DFT results

r2SCAN+rVV10 gives a Cl atom (bonded to Ge of the surface) of reacted SiHCl3 (split into Cl2HSi (on Ge) and Cl (on Ge)) on bare Ge(100), with buckled dimers (p(2×2)) (coverage 0.78 per nm²) (remark: other products may be lower) an interatomic distance of the Cl-Ge bond (adsorbate to substrate) of 2.20 Å and a Δz above the uppermost heavy atom of the adsorbate-free surface of 1.6 Å.